PET-OMat-S (machine-learned potential) run on BaCuZn2 (space group Cmcm, orthorhombic), biaxial ε_∥ = +3%, (100) plane finished: elastic strain energy = 7.576 meV per atom, avg. in-plane stress (+ = tension) = 1.748 GPa
hybrid DFT (HSE06) run on Pd20AgAu3 (space group I4/mmm), +0.8% uniaxial strain along [110] (remark: doubtful: the differences between the cells may be largely numerical noise or rounding) finished: D(E) averaged from about 0.4 eV below to about 0.4 eV above E_F = 0.973 states/eV per atom